LDA run on Ge2SSe [Pmn21] finished: lowest zone-center optical phonon frequency (negative if imaginary) = 41.14 cm^-1
PBE+D3(BJ) run on tetradymite-type Sb2SeTe2, -1.5% [11-20] uniaxial strain finished: lowest zone-center optical phonon frequency (negative if imaginary) = 49.37 cm^-1
optB88-vdW run on C40 CrSi2 [P6222] finished: lowest zone-center optical phonon frequency (negative if imaginary) = 208.3 cm^-1
PET-OMAD-S (machine-learned potential) run on BaCaTi2O6 [Fm-3m], +3% biaxial strain in the (110) plane, other dimensions held finished: lowest zone-center optical phonon frequency (negative if imaginary) = -250.6 cm^-1
rev-vdW-DF2 run on GeSSe [P3m1, trigonal] finished: lowest zone-center optical phonon frequency (negative if imaginary) = 133.0 cm^-1
PBEsol run on α-quartz SiO2 finished: lowest zone-center optical phonon frequency (negative if imaginary) = 121.8 cm^-1
PBE run on CdMgSTe [P3m1, trigonal], (0001)-plane biaxial strain: +1% finished: lowest zone-center optical phonon frequency (negative if imaginary) = 40.92 cm^-1
MACE-MPA-0 (machine-learned potential) run on Pb2RbO6I [Fm-3m, cubic] finished: lowest zone-center optical phonon frequency (negative if imaginary) = -233.6 cm^-1
AM05 run on FeCl2 [P42/mnm] (remark: not the ground state) finished: lowest zone-center optical phonon frequency (negative if imaginary) = -25.63 cm^-1
MACE-MPA-0 (machine-learned potential) run on SnSiO4 [Cmmm, orthorhombic], (010)-plane biaxial strain: -1.2% finished: lowest zone-center optical phonon frequency (negative if imaginary) = 122.1 cm^-1
PBE+U+D3 run on CsAgO [Cmcm] finished: lowest zone-center optical phonon frequency (negative if imaginary) = 11.97 cm^-1
r2SCAN run on CuScOTe [Pmm2, orthorhombic] finished: lowest zone-center optical phonon frequency (negative if imaginary) = 71.92 cm^-1
MACE-MPA-0 (machine-learned potential) run on VCdO3 [Cmmm, orthorhombic] finished: lowest zone-center optical phonon frequency (negative if imaginary) = -312.2 cm^-1
EAM (force field) run on TaZr [P-3m1, trigonal] (remark: doubtful: it relaxed to a cell whose proportions differ from the given one's by over 8%) finished: lowest zone-center optical phonon frequency (negative if imaginary) = 46.03 cm^-1
r2SCAN run on CaH2O2, isolated sheet, ε_biax = +1.5% in plane finished: lowest zone-center optical phonon frequency (negative if imaginary) = 242.6 cm^-1
LDA run on NbP [P-6m2, hexagonal], (10-10)-plane biaxial strain: -2.25% finished: lowest zone-center optical phonon frequency (negative if imaginary) = 373.9 cm^-1
PET-OMAD-S (machine-learned potential) run on Ti2ZrN3 [P2/m, monoclinic] finished: lowest zone-center optical phonon frequency (negative if imaginary) = 156.6 cm^-1
MACE-MPA-0 (machine-learned potential) run on KScAlTaO6 [P4mm] finished: lowest zone-center optical phonon frequency (negative if imaginary) = -145.6 cm^-1
PET-OMat-S (machine-learned potential) run on VInO3 [Pnma, orthorhombic] finished: lowest zone-center optical phonon frequency (negative if imaginary) = -27.68 cm^-1
MACE-MPA-0 (machine-learned potential) run on MnY2Se4 [Fd-3m, cubic], same cell size and shape as Y2ZnSe4 finished: lowest zone-center optical phonon frequency (negative if imaginary) = 41.47 cm^-1
PET-OMat-S (machine-learned potential) run on Zn3Mg5SSe7 [R3m, rhombohedral] finished: lowest zone-center optical phonon frequency (negative if imaginary) = 22.68 cm^-1
rigid-ion Morse (force field) run on fluorite-type SnO2, same cell size and shape as ZrO2 finished: lowest zone-center optical phonon frequency (negative if imaginary) = 258.0 cm^-1
PBE run on YHF [F-43m, cubic], under 12 GPa pressure finished: lowest zone-center optical phonon frequency (negative if imaginary) = 352.2 cm^-1
PET-OMat-S+D3(BJ) (machine-learned potential) run on ZnHgTe2 [P-4m2, tetragonal], uniaxial strain ∥ [110]: -2.25%, transverse dimensions constant finished: lowest zone-center optical phonon frequency (negative if imaginary) = 24.53 cm^-1
LDA run on GaLiO2 [P4/mmm, tetragonal], -0.8% [001] uniaxial strain finished: lowest zone-center optical phonon frequency (negative if imaginary) = 128.9 cm^-1
r2SCAN+rVV10 run on Sb2Se2Te [R-3m, rhombohedral], (0001)-plane biaxial strain: +1% finished: lowest zone-center optical phonon frequency (negative if imaginary) = 43.14 cm^-1
PET-MAD-S 1.6+D3(BJ) (machine-learned potential) run on SnZrS4 [P2/m, monoclinic], under 1.5 GPa pressure finished: lowest zone-center optical phonon frequency (negative if imaginary) = 62.46 cm^-1
PBE run on SiGe [P1, triclinic], under 10 GPa pressure finished: lowest zone-center optical phonon frequency (negative if imaginary) = 69.46 cm^-1
PET-OMat-S (machine-learned potential) run on PtRuGeSi [Pm] finished: lowest zone-center optical phonon frequency (negative if imaginary) = 74.33 cm^-1
MACE-MPA-0 (machine-learned potential) run on TiWGe2Si2 [C2] finished: lowest zone-center optical phonon frequency (negative if imaginary) = 107.5 cm^-1
LDA run on GeSi3 [R3m, rhombohedral], (0001) in-plane biaxial strain of +1.5%, no out-of-plane cell relaxation finished: lowest zone-center optical phonon frequency (negative if imaginary) = 96.75 cm^-1
LDA run on YLaO3 [P3m1, trigonal] finished: lowest zone-center optical phonon frequency (negative if imaginary) = 124.8 cm^-1